* deprotonation of aqueous [Ru(C2H3N3)2(H2O)4]³⁺ to give [Ru(C2H3N3)2(OH)(H2O)3]²⁺ and H⁺, ligand, in any protonation state: 1,2,4-triazole: ωB97M-V/SMD//B3LYP-D4 with 12 explicit outer waters (remark: this method missed its lab check; the method's mean absolute error on like measurements is 1.6 log units) acidity constant pK_a at 25 °C 0.2, standard molar Gibbs energy of reaction at 25 °C 1.2 kJ mol⁻¹
* H/Si0.5Ge0.5(100)-p(2×2) (buckled dimers) at 13.1 H nm⁻², from the clean surface, reaction 1/2 H2(g) → H(surface), 1.23 nm² supercell: RPBE//r2SCAN+rVV10 (remark: r2SCAN+rVV10 missed its lab check on metals; a rebuilt layer, which a real surface needn't reach; one random arrangement of the alloy) average ΔE of reaction over the coverage range from zero to the present coverage -0.25 eV, mean energy of reaction for raising the coverage from 9.8 per nm² to this value 0.11 eV
* hexagonal tantalum disilicide (P6222, No. 180), V_Si–B complex, B with 7 Si and 5 Ta neighbors: r2SCAN B LVM energy (lowest of 3 modes, fixed host) 30 meV, intermediate ħω of the three localized B modes in a rigid host lattice 31 meV, ħω_max of the three B modes (fixed host) 45 meV
* gas-phase reaction Cr(CO)5(NCMe) → Cr(CO)4(NCMe) + CO, NCMe: acetonitrile: a collision-limit estimate on r2SCAN-D4//PBE0-D3(BJ) (remark: not checked against measurements) log10 of the upper-bound first-order rate constant (s⁻¹) in the high-pressure limit at 200 °C 0.1, log10 of the upper-bound first-order rate constant (s⁻¹) in the high-pressure limit at 300 °C 3.3, log10 of the upper-bound first-order rate constant (s⁻¹) in the high-pressure limit at 400 °C 5.6
* hydroxylated wurtzite ZnO(0001), with 5.6 bridging OH per nm², surface O atom (bonded to 2 H and Zn; donating an H bond to O; 0.6 Å above the adsorbate-free surface's top heavy atom) beside intact adsorbed acetylacetone (enol), coverage 0.92 per nm²: r2SCAN ΔSCF on r2SCAN+rVV10 geometries (remark: the slab has an unscreened polarization field; at best metastable, as a reacted form is lower; a bond of the surface opens) final-state contribution to the O 1s core-level shift relative to the substrate peak 1.76 eV
* SiO2 on (110) silicon, Si dangling bond (backed by two O and one Si) with added O (charge -1; 1.8 Å into the amorphous SiO2 from the interface; nearest its centre are O at 0.8 Å, Si at 0.8 Å and O at 2.0 Å) in a stack: PBEsol on HSE06 geometries (remark: atoms' shifts narrowly missed their lab check; one small model of the interface) change in initial-state Si 2p binding energy caused by the defect at one atom 0.8 Å from its centre 0.19 eV, defect-induced chemical shift of the oxygen 1s binding energy (initial state, one atom, lower-valued of 2 environments at 2.0 Å from the defect centre) -0.18 eV, initial-state ΔBE(O 1s) due to the defect (single atom, higher ΔBE of 2 site types 2.0 Å from defect center) -0.11 eV, change in initial-state Si 2p binding energy caused by the defect at one atom 2.4 Å from its centre -1.10 eV, change in initial-state Si 2p binding energy caused by the defect at one atom 2.6 Å from its centre -0.02 eV, defect-induced chemical shift of the oxygen 1s binding energy (initial state, one atom, lower-valued of 2 environments at 3.2 Å from the defect centre) -1.32 eV
* SiGe (space group F-43m) doped with 7.3×10²⁰ cm⁻³ S occupying 3.12% of the Ge sublattice, chemically ordered alloy, ordered neutral dopants, lattice constants fixed at pristine r2SCAN values, dopant site symmetry -43m, SOC neglected: r2SCAN (remark: not checked against measurements; another form is close in energy, and other methods may prefer it; its carriers are neither clearly free nor bound) doping-induced valence band edge shift (aligned at the host cores) -0.101 eV, spectral weight P_Km(k) of the valence band edge state 95 %, S character at the top of the valence band 1.6 %
* monoclinic ZrO2 (P21/c), Mg on Zr's site next to a vacancy of O, charge +1, spin 1/2, on the O site with 3 Zr at a mean 2.09 Å, about C1 symmetry, nucleus: O with 1 Mg at 2.19 Å and 2 Zr at 2.21 to 2.31 Å, with the most spin: HSE06 (remark: this charge is never the stable one) N_p↑ − N_p↓ in the atom's PAW sphere 0.675 electrons
* bixbyite In2O3 (Ia-3), Tc on In's site, charge +3, spin 1/2, on the In site with 6 O at a mean 2.19 Å, about C2 symmetry, nucleus: O with 1 Tc at 1.78 Å and 1 In at 2.40 Å, 1.78 Å from the atom with the most spin, mean of 2 alike: r2SCAN on HSE06 geometries (remark: the sign means little, as η is near 1) C_Q(¹⁷O) -3.23 MHz
* zircon-type ZrSiO4, defect pair of yttrium replacing zirconium and phosphorus replacing silicon, charge +1, spin 1/2, about Cs symmetry, nucleus: Y with 8 O at 2.20 to 2.50 Å, part of the defect, 2.5 Å from the atom with the most spin: HSE06 (remark: the isotropic part lacks core polarization) A_iso(⁸⁹Y) 2.52 MHz, A_dip(⁸⁹Y) (A∥ = A_iso + 2A_dip) 0.04 MHz
* elementary step CHCCHCC* → CCCHCC* + H* over Al/Co-terminated CoAl(110) with 14.3 Al adatoms per nm², supercell area of 0.91 nm²: RPBE//rev-vdW-DF2 (remark: not checked against measurements; the surface itself rearranges) energy change of the surface reaction, each species adsorbed on its own -0.17 eV
* an α-In2Se3-type monolayer of AlInSe3 (Se-Al-Se-In-Se from the bottom), the polar form is the one with its fourfold metal below, in a form with the polarity reversed, on its own relaxed lattice: LDA (remark: not checked against measurements) relative energy with respect to the polar structure -2.01 meV per 5-atom cell